DFT results

Ba$_5$V$_5$O$_{14}$ [#164], chromium-on-vanadium substitution (site 2 of 3), 1-in-5 replacement | r2SCAN | DOS within ~0.4 eV of E$_F$ 0.302 states/eV per atom | degree of spin polarisation around E$_F$ 93.87 % | net spin magnetisation per cell 8 μ_B | highest spin magnetic moment among all atomic sites 2.495 μ_B
VNiSi [P3m1], Ga substituting for Si (next to 4 Ni and 6 V), 1 in 12 | PBEsol | DOS within ~0.4 eV of E$_F$ 0.738 states/eV per atom | degree of spin polarisation around E$_F$ -0.89 % | net spin magnetisation per cell 3.374 μ_B | highest spin magnetic moment among all atomic sites 0.384 μ_B
Ti$_3$W$_3$Al$_2$C$_4$ [#156], neutral vacant tungsten site (site 2 of 3), 48 atoms/cell | SG4 | DOS within ~0.4 eV of E$_F$ 0.416 states/eV per atom
La$_2$AgSi$_3$ [#187] | LDA | DOS within ~0.4 eV of E$_F$ 0.580 states/eV per atom
Cd$_4$SnS$_5$ [#139] | BEEF-vdW | DOS within ~0.4 eV of E$_F$ 0.103 states/eV per atom
FeRhSe$_2$ [#115], tellurium-on-selenium substitution, 25% Te-doped | r2SCAN+D3(BJ) | DOS within ~0.4 eV of E$_F$ 0.537 states/eV per atom
ZrRh$_5$Si [#123] | SCAN+rVV10 | DOS within ~0.4 eV of E$_F$ 0.780 states/eV per atom
L12 Pt$_3$In [#221] | optB88-vdW | DOS within ~0.4 eV of E$_F$ 0.702 states/eV per atom
Ca3ZnAl3Sn2 [P31m], Ge substituting for Sn, 1 in 12 | PBEsol | DOS within ~0.4 eV of E$_F$ 0.352 states/eV per atom
Pb$_2$CuO$_3$ [#71] | PBEsol | DOS within ~0.4 eV of E$_F$ 0.176 states/eV per atom
Pd5Cu2Sb [Fmmm], Bi substituting for Sb, 1 in 4 | PBEsol | DOS within ~0.4 eV of E$_F$ 0.550 states/eV per atom
CaMgCu [#14], tin-on-magnesium substitution, 1-in-8 replacement | WC | DOS within ~0.4 eV of E$_F$ 0.544 states/eV per atom